ordered CdTe0.75Se0.25 (Pmm2, No. 25), neodymium at the cadmium position, at (0, 0.5, 0.04) on the 1b Wyckoff position | HSE06 hybrid DFT (remark: 4f levels left out) | trap level Et − Ev (0/+1) 1.38 eV | trap depth Ec − Et (0/+1) 0.01 eV